crystal; symmetry; system; theory; remark; result
tetragonal Ir4Nb5Zn; P4/mmm; Vac_Ir (q = 0) center (site 2 of 2), 40-site supercell, all Δμ = 0 relative to the elemental phases; BEEF-vdW; doubtful: it includes the strain energy of another functional's geometry; E_f 2.99 eV
Hf3TiBi2P2; P3m1; -; r²SCAN; -; "a-axis length 3.798 Å; c-axis length 13.22 Å"
orthorhombic GaOSc3; Cmcm; -; r2SCAN+D3(BJ)-ATM; -; volume 16.5 Å³ per atom
orthorhombic O12Pb3SrTi4; Amm2; -; DSH; -; "theoretical max. energy gap near E_F 3.978 eV; theoretical HOMO-LUMO energy gap ΔE_HL 3.978 eV"